First-principles data

We ran r2SCAN+rVV10 on SiH2(NEt2)2 adsorbed on a free monolayer of MoS2 (molecularly adsorbed at 0.72 per nm²) and found that its smallest interatomic distance between non-bonded adsorbate H and surface S atoms is 2.77 Å.
When the aqueous-phase ligand substitution [Sr(H2O)9]²⁺ + C3H2O4²⁻ → [Sr(C3H2O4)(H2O)6] + 3 H2O (ligand, in any protonation state: malonate) is calculated with LC-ωPBE-D3(BJ)/SMD//B3LYP-D4 with no outer waters (remark: the same calculation in ωB97M-V/SMD missed its lab check; the method's mean absolute error on like measurements is 8.8 log units), the log K for binding at 25 °C is 7.2.